With RPBE//rev-vdW-DF2, we obtain for the reaction cyclo[CH(SiH3)CHCHCHCH]* → cyclo[CH(SiH2)CHCHCHCH]* + H* on Si-terminated C49-TiSi2(021) (axes a < c < b) an activation energy from the adsorbed reactant of 0.37 eV and a transition-state energy referenced to the vapor-phase reactant of 0.25 eV.
Calculations on the reaction N-H* + WOCl4 → N-WCl4(OH)* on amorphous Si3N4 surface with 4.3 NH2 nm⁻² and 4.3 NH nm⁻² (surface cell area 1.16 nm²) with ωB97M-V//r2SCAN+rVV10 (remark: r2SCAN+rVV10 missed its lab check on barriers; includes a surface proton's move; its edge-sharing tetrahedra may be unusually reactive; one patch of a glass that a learned potential made; other bonds change too; the slab has a lower form) yield an activation energy from the adsorbed state of 1.47 eV.